Computed values

Within DFT-LDA, CHN5O3 in Cc, #9 (under uniaxial strain of -1.6% in the [001] direction) is found to have a hole mass (harmonic mean over directions) of 4.089 m_e.
Within DFT (PBEsol), tungsten molybdenum nitride (WMo3N4) in C2/m, #12 (under uniaxial strain of +1% in the [001] direction) is found to have a computed band gap of 0.00 eV.